Within r²SCAN, Al2 Mg1 Ru1(100) (Fm-3m) is found to have an electron work function of 3.66 eV.
Within r²SCAN, Ir1 La4 O7(20-3) (C2/m) is found to have an electron work function of 3.57 eV.
Ag2 Ga1 O4(103) (I4_1/amd) was studied in r²SCAN, where its electron work function equals 5.81 eV.
The (113) surface of BaLaPd4GeSi3 (P4/mmm) was studied in r²SCAN, where its electron work function equals 3.67 eV.
Within r²SCAN, Ga3 Pt2(01-12) (P-3m1) is found to have an electron work function of 4.41 eV.
O7 Ti5(20-3) (C2/m) was studied in r²SCAN, where its electron work function equals 2.54 eV.
Fe1 Ge1 Ir1 Ru1(100) (P4/nmm) was studied in r²SCAN, where its electron work function equals 4.79 eV.
Within r²SCAN, Pt5 Si4(11-3) (P2_1/m) is found to have an electron work function of 4.95 eV.
Hf1 Pd3(0001) (P6_3/mmc) was studied in r²SCAN, where its electron work function equals 4.72 eV.
The (0001) surface of Ca2Rh3Si (R-3m) was studied in r²SCAN, where its electron work function equals 2.56 eV.
Ir1 Pt3 Si2(112) (P-4m2) was studied in r²SCAN, where its electron work function equals 5.10 eV.
Within r²SCAN, Ge1 Ni2 P1 Sr2(101) (P2_1) (non-spin-polarized) is found to have an electron work function of 2.33 eV.
Within GGA-PBEsol, the (21-31) surface of Hf12N13 (R-3) is found to have an electron work function of 2.66 eV.
Within r²SCAN, the (001) surface of ThB2C2 (P4/mbm) is found to have an electron work function of 3.01 eV.
Within r²SCAN, Ni1 Pt2(210) (Pnma) is found to have an electron work function of 5.23 eV.
The (132) surface of Y3Ru2In (Cmcm) was studied in r2SCAN+rVV10, where its electron work function equals 3.40 eV.
Within r²SCAN, the (10-14) surface of LaCuSb (P63/mmc) is found to have an electron work function of 3.19 eV.
The (20-1) surface of MoS3 (P21/m) was studied in r2SCAN+rVV10, where its electron work function equals 4.67 eV.
Within r²SCAN, Be1 Pt4(310) (I4/m) is found to have an electron work function of 5.53 eV.
Ce1 Co1 Ga1(100) (C2/m) (non-spin-polarized) was studied in GGA-PBEsol, where its electron work function equals 3.40 eV.
Within r²SCAN, the (011) surface of Hf2Re (Cmcm) is found to have an electron work function of 3.83 eV.
Within r²SCAN, Gd3 In5(010) (Cmcm) is found to have an electron work function of 4.04 eV.
Within r²SCAN, Fe1 In1 Rh2(110) (Fm-3m) is found to have an electron work function of 4.57 eV.
Within r²SCAN, As1 Nb2 Se2(0001) (P6_3/mmc) is found to have an electron work function of 5.69 eV.
Within r²SCAN, the (31-4) surface of Dy4Mg7Ge6 (C2/m) is found to have an electron work function of 3.79 eV.
B1 Ca1 Ni4(11-22) (P6/mmm) (non-spin-polarized) was studied in r²SCAN, where its electron work function equals 3.73 eV.
Co4 Fe5 Si1(11-20) (R-3m) was studied in r²SCAN, where its electron work function equals 4.85 eV.
Within r²SCAN, the (30-1) surface of Ti3Al7 (C2/m) is found to have an electron work function of 4.30 eV.
Ba2 Fe1 O4(001) (I4/mmm) was studied in r²SCAN, where its electron work function equals 1.99 eV.
The (010) surface of La4Pt9Ga24 (C2/m) was studied in r²SCAN, where its electron work function equals 3.90 eV.
Within r²SCAN, In1 Pt1(111) (Pm-3m) is found to have an electron work function of 4.53 eV.
Ni3 Pt2(101) (P-1) was studied in r²SCAN, where its electron work function equals 4.72 eV.